r²SCAN+rVV10 predicts that Pm-3m TiRe(110) on Pm-3m TiRu(110) has a work of separation per unit area of 6.43 J m⁻², a shortest interatomic distance across the interface of 2.64 Å and a work function of the film minus that of the substrate of 0.225 eV. r²SCAN+rVV10 predicts that F-43m SiC(110) on R-3m Bi2Te2S(0001), fit 2 has a work of separation per unit area of 0.333 J m⁻², a shortest interatomic distance across the interface of 2.98 Å and an interface dipole barrier of 0.503 eV. r²SCAN+rVV10 predicts that Pnma Ni2Ge(101) on Fm-3m Cu(111), fit 3 has a work of separation per unit area of 3.04 J m⁻², a shortest interatomic distance across the interface of 2.33 Å and a work function of the film minus that of the substrate of -0.0877 eV. r²SCAN+rVV10 gives TiSe₂(0001)/BaPdS₂(110) (remark: this method failed a lab check: work of separation) a work of separation per unit area of 0.459 J m⁻². r²SCAN+rVV10 predicts that KAlF₄(001)/InSe(0001) (P6₃/mmc) has a work of separation per unit area of 0.141 J m⁻², a shortest interatomic distance across the interface of 3.58 Å and an interface dipole barrier of -0.131 eV. r²SCAN+rVV10 predicts that Pm-3n Nb3Ge(100) on Im-3m W(100) has a work of separation per unit area of 5.99 J m⁻², a shortest interatomic distance across the interface of 2.63 Å and a work function of the film minus that of the substrate of -0.709 eV. r²SCAN+rVV10 predicts that F-43m NdPdBi(110) on F-43m ZnSe(110) has a work of separation per unit area of 0.757 J m⁻², a shortest interatomic distance across the interface of 2.66 Å and an interface dipole barrier of -0.986 eV. r²SCAN+rVV10 predicts that YCo₅(0001)/ScAl₃(111) has a work of separation per unit area of 4.25 J m⁻², a shortest interatomic distance across the interface of 2.45 Å and a work function of the film minus that of the substrate of 0.0311 eV. r²SCAN+rVV10 predicts that I41/amd Sn(100) on Fd-3m LiZn(110), fit 3 has a work of separation per unit area of 1.42 J m⁻², a shortest interatomic distance across the interface of 2.70 Å and a work function of the film minus that of the substrate of 0.322 eV. r²SCAN+rVV10 gives rhombohedral InSe(0001)/rhombohedral MoS₂(0001) a work of separation per unit area of 0.244 J m⁻², a shortest interatomic distance across the interface of 3.44 Å and an interface dipole barrier of 0.0318 eV. r²SCAN+rVV10 predicts that In(101)/Co₂FeGa(100) has a work of separation per unit area of 2.79 J m⁻², a shortest interatomic distance across the interface of 2.57 Å and a work function of the film minus that of the substrate of -0.190 eV. r²SCAN+rVV10 gives Pm-3m Ca3BiN(110) on Pm-3m Ca3SnO(110) a work of separation per unit area of 2.25 J m⁻², a shortest interatomic distance across the interface of 2.38 Å and an interface dipole barrier of -0.598 eV. r²SCAN+rVV10 predicts that SrGeO₃(101̄)/SrSiO₃(101̄) has a work of separation per unit area of 1.68 J m⁻², a shortest interatomic distance across the interface of 2.46 Å and an interface dipole barrier of 0.149 eV. r²SCAN+rVV10 gives RbCl(100)/WSe₂(0001) a work of separation per unit area of 0.217 J m⁻², a shortest interatomic distance across the interface of 3.54 Å and an interface dipole barrier of -0.259 eV. r²SCAN+rVV10 predicts that I4/m Nb5Te4(100) on Fm-3m CeO2(110) (remark: this method failed a lab check: work of separation) has a work of separation per unit area of 0.707 J m⁻². r²SCAN+rVV10 predicts that C2/c Ta2O5(100) on R-3m RbErS2(10-14) has a work of separation per unit area of 0.691 J m⁻², a shortest interatomic distance across the interface of 2.34 Å and an interface dipole barrier of 1.03 eV. r²SCAN+rVV10 gives I41/amd Mg2NF(001) on Pa-3 ZnSe2(100) a work of separation per unit area of 0.512 J m⁻², a shortest interatomic distance across the interface of 2.03 Å and an interface dipole barrier of -1.28 eV. r²SCAN+rVV10 gives CaS(100)/SrSnO₃(010) a work of separation per unit area of 2.06 J m⁻², a shortest interatomic distance across the interface of 2.40 Å and an interface dipole barrier of 0.119 eV. r²SCAN+rVV10 predicts that Y₅Si₃(0001)/Ru(0001) has a work of separation per unit area of 3.65 J m⁻², a shortest interatomic distance across the interface of 2.33 Å and a work function of the film minus that of the substrate of -1.73 eV. r²SCAN+rVV10 predicts that Im-3m Na(110) on I4/mcm W5Si3(110) has a work of separation per unit area of 1.50 J m⁻², a shortest interatomic distance across the interface of 2.99 Å and a work function of the film minus that of the substrate of -1.80 eV. r²SCAN+rVV10 predicts that P63/mmc Ti(0001) on Pmmn Cu3Al(100) has a work of separation per unit area of 3.95 J m⁻², a shortest interatomic distance across the interface of 2.49 Å and a work function of the film minus that of the substrate of -0.313 eV. r²SCAN+rVV10 gives hexagonal La(0001)/Sb₂Te(0001) a work of separation per unit area of 1.89 J m⁻², a shortest interatomic distance across the interface of 3.00 Å and a work function of the film minus that of the substrate of -0.974 eV. r²SCAN+rVV10 gives RuAl(111)/Ru(0001) a work of separation per unit area of 4.64 J m⁻², a shortest interatomic distance across the interface of 2.46 Å and a work function of the film minus that of the substrate of -0.764 eV. r²SCAN+rVV10 predicts that NiFe₂O₄(010) [spinel (110)]/tetragonal BaTiO₃(110), coincidence cell 2 has a work of separation per unit area of 2.62 J m⁻², a shortest interatomic distance across the interface of 1.89 Å and an interface dipole barrier of 0.646 eV.